{"compound": "CaF2", "space_group": "Fm-3m", "system": "Gd substituting for Ca, 1 in 8", "method": "DFT-r2SCAN", "remark": "doubtful", "net spin moment of the cell [μB]": 7.61, "largest spin moment on one atom [μB]": 6.868}
{"compound": "Fr2AgAuCl6", "space_group": "I4/mmm, #139", "system": "neutral interstitial silver (Ag_{i}), 30-site supercell", "method": "BEEF-vdW", "remark": "doubtful", "net spin moment of the cell [μB]": 0.000, "largest spin moment on one atom [μB]": 0.003}
{"compound": "CaP2O4H4", "space_group": "C2/c, #15", "system": "neutral phosphorus-site vacancy (VP), 44-site supercell", "method": "vdW-DF-C09", "net spin moment of the cell [μB]": 1, "largest spin moment on one atom [μB]": 0.484}
{"compound": "ordered Mg0.5Hg0.5S", "space_group": "Pmc2_1, #26", "system": "neutral magnesium-site vacancy (VMg), 32-site supercell", "method": "DFT-r2SCAN", "net spin moment of the cell [μB]": 1.947, "largest spin moment on one atom [μB]": 0.204}